First-principles data

- TiCoNi2Al2 (Amm2): EAM (force field) (remark: doubtful: it relaxed to a cell whose proportions differ from the given one's by over 8%) frequency of the lowest Γ-point optical mode (negative values denote imaginary frequencies) -55.72 1/cm
- SrCaNb2O6 (P4/mmm): SevenNet-0 (machine-learned potential) frequency of the lowest Γ-point optical mode (negative values denote imaginary frequencies) -79.02 1/cm
- TiO2-II, +0.5% uniaxial strain along [001]: PET-MAD-S 1.6 (machine-learned potential) frequency of the lowest Γ-point optical mode (negative values denote imaginary frequencies) 124.6 1/cm
- tetragonal ZrO2, +3.6% uniaxial strain along [110]: DFT (LDA) frequency of the lowest Γ-point optical mode (negative values denote imaginary frequencies) 99.06 1/cm, average electronic part of the relative permittivity 5.621, long-wavelength refractive index n∞ averaged over polarisation directions 2.371 [expt.: ZrO2 (tetragonal, P42/nmc): refractive index = 2.05 (film, visible region, approximate); unstrained ZrO2 (tetragonal, P42/nmc): electronic permittivity = 4.9 (average over directions)]